First-principles data

crystal	space group	case	functional	remark	result
4H-SiC	-	Ru_i migration, path: the lowest for long-range travel within one plane, charge 0	HSE06	not checked against measurements	migration barrier 1.76 eV
2H-AlN	-	Si_i migration, path: the lowest for long-range travel within one plane, charge 0	PBEsol	not checked against measurements	migration barrier 0.53 eV
AlAu	P21/m, No. 11	Al_Au-V_Au pair, cell_angle_beta 92	RPBE	the same calculation in r2SCAN missed its lab check on diffusion in compounds; a lower path may exist	migration barrier (along b) 0.58 eV; activation energy of diffusion, formation plus migration (along b, stoichiometric crystal at 300 °C) 1.78 eV; migration barrier counted from the lowest metastable state on its path (along b) 0.49 eV
Ta2Si	I4/mcm, No. 140	native Si interstitial	r2SCAN	this method missed its lab check on diffusion in compounds	migration barrier (along c) 1.05 eV; activation energy of diffusion, formation plus migration (along c, stoichiometric crystal at 300 °C) 6.38 eV